Calculated properties

Q: What does RPBE//rev-vdW-DF2 give for the reaction MoO2F2* → MoO2F* + F* on Mo(111) (remark: this method puts whole depositions too far uphill)?
A: The reaction energy at infinite separation of the adsorbed species is -0.56 eV.

Task: estimate the RPBE//rev-vdW-DF2 result for CH₃C(O)CCHC(CCH)CH(CH)CH₂* → CH₃C(O)CCHC(CCH)CH(C)CH₂* + H* on Ru(101̄5) (remark: not checked against measurements).
Answer: reaction energy at infinite separation of the adsorbed species -0.09 eV